monoclinic BaNbF7 (001) (space group P2_1/m), top layer F, then F, from the bulk band edges | DFT-r2SCAN | CBM depth below vacuum: 4.37 eV
orthorhombic Pb3ZrTi2O9 (010) (space group Pmm2), top layer PbO, then TiO2, PbO and TiO2, from the bulk band edges | DFT-r2SCAN | CBM depth below vacuum: 2.40 eV
hexagonal ScGaO3 (11-20) (space group P6_3cm), top layer Ga3O5, then O, from the bulk band edges | DFT-HSE06 | CBM depth below vacuum: 2.45 eV
Sr3AlAs3 (space group Cmce), (201) surface, ending in Sr over As, Sr, As, Al, Sr, As and Sr, from the bulk band edges | r²SCAN+rVV10 | CBM depth below vacuum: 2.21 eV